Calculations on cyclo[C(O)CCH2CHCHCCHCH] adsorbed on Rh(100) with rev-vdW-DF2 yield an adsorbate net charge from Bader charge analysis of -0.82 e, a ΔΦ (after minus before adsorption) at one adsorbate per 1.16 nm² of -0.84 eV and a top harmonic vibrational frequency of the adsorbed species of 3075 cm-1.
Calculations on pyridine adsorbed on fluorinated wurtzite ZnO(0001), with 5.6 bridging F per nm² (coverage 0.92 × 10¹⁴ cm⁻², molecular state) with r²SCAN+rVV10 (remark: the slab has an unscreened polarization field; a bond of the surface opens) yield a Q_Bader(adsorbate), net of 0.12 e and an adsorption-induced change in vacuum level, ΔE_vac of -1.40 eV.
With r²SCAN+rVV10, we obtain for GaMe3 adsorbed on bare β-Si3N4(10-10) (coverage 0.76 × 10¹⁴ cm⁻², molecular state) (remark: partly dissociated, with a bond stretched by over 18%; at best metastable, as a reacted form is lower in r2SCAN+rVV10) a Q_Bader(adsorbate), net of 0.09 e and an adsorption-induced change in vacuum level, ΔE_vac of -2.34 eV.
With rev-vdW-DF2, we obtain for (CH₃)₃CNH₂* on dmpd-precovered Ru(0001) (1.3 dmpd/nm²) (1.59 nm² cell, dmpd: 2,4-dimethylpentadienyl) an adsorbate net charge from Bader charge analysis of 0.06 e, a work function change upon adsorption, ΔΦ of -0.45 eV and a top harmonic vibrational frequency of the adsorbed species of 3330 cm-1.